{"compound": "orthorhombic Ba4Cu4P2SbAs", "space_group": "Imm2", "method": "AM05", "remark": "doubtful: it includes the strain energy of another functional's geometry", "enthalpy of mixing ΔH_mix from the P-6m2 end members Ba2Cu2PAs and Ba2Cu2PSb [meV per atom]": 1.423}